{"compound": "Ca2Ni(CN2)N", "space_group": "P4/mbm", "method": "r²SCAN+rVV10", "largest local moment [μB]": 0.73, "saturation magnetic polarisation J_s [T]": 0.00, "magnitude of the spin polarisation P at the Fermi energy [%]": 0.0, "energy by which FM order is favored over the best competing order [meV per magnetic atom]": -5}
{"compound": "lithium nitride hydride (Li4NH)", "space_group": "I41/a", "method": "the Bethe-Salpeter equation (on r²SCAN's bands)", "E_b^BSE (lowest singlet exciton) [eV]": 0.464, "singlet–triplet energy gap ΔE_ST [meV]": 99.0}
{"compound": "CaHBr", "space_group": "P4/nmm", "method": "r²SCAN", "net magnetization [Bohr magnetons per atom]": 0.00}
{"compound": "NaSi2BO6", "space_group": "P43", "method": "GGA-PBEsol", "mean atomic volume [Å³/atom]": 11.6}
{"compound": "Ca4Ga3Si5", "space_group": "Pmm2", "method": "GGA-PBEsol", "ΔE_f [eV/atom]": -0.47}
{"compound": "KBe2Sb2", "space_group": "I4/mmm", "method": "r²SCAN", "mean atomic volume [Å³/atom]": 23.9}
{"compound": "CaMg3Si4P8", "space_group": "P-4", "method": "r²SCAN", "mean atomic volume [Å³/atom]": 21.4}
{"compound": "CaMgTe2", "space_group": "Pmc21", "method": "r²SCAN+rVV10", "mean atomic volume [Å³/atom]": 35.3}
{"compound": "Li2MgIn4", "space_group": "P4/mmm", "method": "r²SCAN", "ΔE_f [eV/atom]": -0.21}
{"compound": "Yb2OF2", "space_group": "P-3m1", "method": "r²SCAN", "ΔE_f [eV/atom]": -3.59}
{"compound": "antiperovskite La3PbC", "method": "r²SCAN", "net magnetization [Bohr magnetons per atom]": 0.00}
{"compound": "Rb2TeI2Cl4", "space_group": "P-1", "method": "r²SCAN+rVV10", "ΔE_f [eV/atom]": -1.30}
{"compound": "Na3Cl", "space_group": "P4/mmm", "method": "r²SCAN+rVV10", "charge-current spin polarization P_j (majority spin positive) [%]": 0.0, "root mean square Fermi velocity [10⁵ m/s]": 8.00, "smallest principal value of the plasma frequency tensor [eV]": 1.45, "resistivity–mean free path product [10⁻¹⁶ Ω m²]": 25.5, "resistivity–mean free path product along the most favorable axis [10⁻¹⁶ Ω m²]": 18.0, "ρ_0λ along the worst transport axis [10⁻¹⁶ Ω m²]": 153.4}
{"compound": "double perovskite calcium magnesium tungstate", "method": "r²SCAN", "density [g cm⁻³]": 5.52, "E_hull (compound itself excluded from the hull) [meV atom⁻¹]": -22, "atomisation energy per atom [eV/atom]": 6.10}
{"compound": "NaTl4", "space_group": "Immm", "method": "r²SCAN", "calculated bandgap energy [eV]": 0.00}
{"compound": "NaAlSeS", "space_group": "Ima2", "method": "r²SCAN+rVV10", "low-frequency dielectric constant": 13.1}